First-principles data

Formula	Case	Functional	Remark	Result
gaseous Ru(C2Me2)(CO)4	name: (2-butyne)tetracarbonylruthenium	ωB97X-D3(BJ)	-	zero-point vibrational energy 3.278 eV
gaseous PCl2	name: phosphorus dichloride	ωB97X-D3(BJ)	-	zero-point vibrational energy 0.081 eV
gaseous EtOH⁺	doublet, cation of: ethanol	ωB97X-D3(BJ)	-	zero-point vibrational energy 2.123 eV
gaseous Rh(O)H2⁺	triplet, rearranged, cation of: dihydridooxorhodium	ωB97X-D3(BJ)	-	zero-point vibrational energy 0.469 eV
gaseous Rh(C2H4)2⁺	singlet, cation of: bis(ethylene)rhodium	ωB97X-D3(BJ)	a ground state's spin is unsure	zero-point vibrational energy 2.981 eV
gaseous SbCl2(OEt)	name: dichloro(ethoxo)antimony	ωB97X-D3(BJ)	-	zero-point vibrational energy 1.994 eV
gaseous C2H⁻	singlet, anion of: ethynyl radical	ωB97X-D3(BJ)	-	zero-point vibrational energy 0.402 eV
gaseous TiClBr2⁻	triplet, anion of: dibromochlorotitanium	ωB97X-D3(BJ)	-	zero-point vibrational energy 0.068 eV
gaseous AlCl2(NHtBu)	name: (tert-butylamido)dichloroaluminium	ωB97X-D3(BJ)	-	zero-point vibrational energy 3.891 eV
gaseous HfCl(OH)⁺	doublet, cation of: chloro(hydroxo)hafnium	ωB97X-D3(BJ)	-	zero-point vibrational energy 0.385 eV
gaseous Rh(O2CH)2⁺	singlet, cation of: bis(formato)rhodium	ωB97X-D3(BJ)	a ground state's spin is unsure	zero-point vibrational energy 1.355 eV
gaseous SiF3Br⁻	doublet, anion of: bromotrifluorosilane	ωB97X-D3(BJ)	-	zero-point vibrational energy 0.235 eV; lowest vibrational frequency in the harmonic approximation 126 cm-1; highest vibrational frequency in the harmonic approximation 831 cm-1
gaseous SiF4(thf)	name: tetrafluoro(tetrahydrofuran)silicon	ωB97X-D3(BJ)	-	zero-point vibrational energy 3.615 eV
gaseous [(CuBr)2]⁺	doublet, cation of: copper monobromide dimer	ωB97X-D3(BJ)	-	zero-point vibrational energy 0.068 eV
gaseous AlH(SiH3)	name: hydrido(silyl)aluminium	ωB97X-D3(BJ)	-	zero-point vibrational energy 0.807 eV; lowest vibrational frequency in the harmonic approximation 40 cm-1; highest vibrational frequency in the harmonic approximation 2234 cm-1
gaseous GaMe(nBu)⁺	singlet, cation of: butyl(methyl)gallium	ωB97X-D3(BJ)	-	zero-point vibrational energy 4.338 eV
gaseous Rh(PF3)3	name: tris(trifluorophosphine)rhodium	ωB97X-D3(BJ)	-	zero-point vibrational energy 0.863 eV
gaseous Ti(CF3)(OMe)3	name: trimethoxo(trifluoromethyl)titanium	ωB97X-D3(BJ)	-	zero-point vibrational energy 3.800 eV
gaseous AlCl(NCO)	name: chloro(isocyanato)aluminium	ωB97X-D3(BJ)	-	zero-point vibrational energy 0.408 eV; lowest vibrational frequency in the harmonic approximation 49 cm-1; highest vibrational frequency in the harmonic approximation 2365 cm-1
gaseous AlCl(OH)2	name: chlorodihydroxoaluminium	ωB97X-D3(BJ)	-	zero-point vibrational energy 0.799 eV; lowest vibrational frequency in the harmonic approximation 183 cm-1; highest vibrational frequency in the harmonic approximation 3966 cm-1
gaseous CH2FO	name: fluoromethoxy radical	ωB97X-D3(BJ)	-	zero-point vibrational energy 0.828 eV; lowest vibrational frequency in the harmonic approximation 559 cm-1; highest vibrational frequency in the harmonic approximation 2978 cm-1
gaseous Ni(MeCp)F⁺	doublet, cation of: fluoro(methylcyclopentadienyl)nickel	ωB97X-D3(BJ)	-	zero-point vibrational energy 3.089 eV
gaseous IrCp(cod)	name: (1,5-cyclooctadiene)(cyclopentadienyl)iridium	ωB97X-D3(BJ)	-	zero-point vibrational energy 7.361 eV
gaseous Mg(OEt)⁻	singlet, anion of: ethoxomagnesium	ωB97X-D3(BJ)	-	zero-point vibrational energy 1.862 eV
gaseous TiMe2⁺	doublet, cation of: dimethyltitanium	ωB97X-D3(BJ)	-	zero-point vibrational energy 1.844 eV
gaseous ScF3	name: scandium trifluoride	ωB97X-D3(BJ)	-	zero-point vibrational energy 0.154 eV
gaseous BCl(PH3)	name: chloro(phosphine)boron	ωB97X-D3(BJ)	a ground state's spin is unsure; the neutral has a lower form	zero-point vibrational energy 0.760 eV; lowest vibrational frequency in the harmonic approximation 57 cm-1; highest vibrational frequency in the harmonic approximation 2480 cm-1
gaseous Fe(CO)3(PH3)	name: tricarbonyl(phosphine)iron	ωB97X-D3(BJ)	a ground state's spin is unsure	zero-point vibrational energy 1.397 eV
gaseous TiCl(OH)2⁺	singlet, cation of: chlorodihydroxotitanium	ωB97X-D3(BJ)	-	zero-point vibrational energy 0.742 eV; lowest vibrational frequency in the harmonic approximation 99 cm-1; highest vibrational frequency in the harmonic approximation 3847 cm-1
gaseous Cu(OMe)⁻	doublet, anion of: methoxocopper	ωB97X-D3(BJ)	-	zero-point vibrational energy 1.070 eV; lowest vibrational frequency in the harmonic approximation 80 cm-1; highest vibrational frequency in the harmonic approximation 2882 cm-1
gaseous CFBr2I⁺	doublet, cation of: dibromofluoroiodomethane	ωB97X-D3(BJ)	-	zero-point vibrational energy 0.254 eV; lowest vibrational frequency in the harmonic approximation 123 cm-1; highest vibrational frequency in the harmonic approximation 1198 cm-1
gaseous PMe3⁺	doublet, cation of: trimethylphosphine	ωB97X-D3(BJ)	-	zero-point vibrational energy 3.075 eV